Calculated properties

We ran DFT-r2SCAN on Sc4Rh3 in R-3m and found that its interband ε2 (0.5 eV) is 39, its interband ε2 (0.75 eV) is 36, its interband ε2 (1 eV) is 40, its interband ε2 (1.25 eV) is 33, its interband ε2 (1.5 eV) is 26 and its interband ε2 (2 eV) is 15.